Calculated properties

[r2SCAN] ZrAg3In (Cmcm): L* (CIELAB colour) = 77, redness (a*) = -1, CIE b* = 5, CIELAB chroma C* = 5
[r2SCAN] Ca5Pd6Sn (Immm): L* (CIELAB colour) = 81, redness (a*) = 2, CIE b* = 12, CIELAB chroma C* = 12
[r2SCAN] LaRh4O8 (R-3m): L* (CIELAB colour) = 56, redness (a*) = -2, CIE b* = -8, CIELAB chroma C* = 8
[r2SCAN] WFe4Ni (F-43m): L* (CIELAB colour) = 81, redness (a*) = 1, CIE b* = 4, CIELAB chroma C* = 4
[r²SCAN+rVV10] ICl5 (Pm): L* (CIELAB colour) = 50, redness (a*) = -3, CIE b* = 1, CIELAB chroma C* = 3
[r2SCAN] Ca2MgPt4Sn3 (P-4m2): L* (CIELAB colour) = 80, redness (a*) = 1, CIE b* = 14, CIELAB chroma C* = 14
[r²SCAN+rVV10] SrLa2Se3 (Immm): L* (CIELAB colour) = 50, redness (a*) = 1, CIE b* = 29, CIELAB chroma C* = 29
[r2SCAN] Ti2Pd3Pt3 (P63/mmc): L* (CIELAB colour) = 83, redness (a*) = 0.00, CIE b* = -2, CIELAB chroma C* = 2
[r2SCAN] LaScZnGa (F-43m): L* (CIELAB colour) = 79, redness (a*) = 3, CIE b* = 1, CIELAB chroma C* = 4
[r2SCAN] SrPdZn (P63/mmc): L* (CIELAB colour) = 81, redness (a*) = -5, CIE b* = 5, CIELAB chroma C* = 7
[r2SCAN] Mg2Ag5Ga4 (Immm): L* (CIELAB colour) = 86, redness (a*) = -1, CIE b* = 0.00, CIELAB chroma C* = 1
[r2SCAN] Nb3Ru4Zn (P4/mmm): L* (CIELAB colour) = 82, redness (a*) = -2, CIE b* = 1, CIELAB chroma C* = 3
[r2SCAN] La2Rh4CuSn3 (P-4m2): L* (CIELAB colour) = 77, redness (a*) = 3, CIE b* = 0.00, CIELAB chroma C* = 3
[r2SCAN] Ag3Au (Pmmm): L* (CIELAB colour) = 97, redness (a*) = -8, CIE b* = 20, CIELAB chroma C* = 21
[r2SCAN] PdAgZn4 (C2/m): L* (CIELAB colour) = 87, redness (a*) = 1, CIE b* = 13, CIELAB chroma C* = 13
[r2SCAN] GdZn (Pm-3m): L* (CIELAB colour) = 79, redness (a*) = -3, CIE b* = 5, CIELAB chroma C* = 6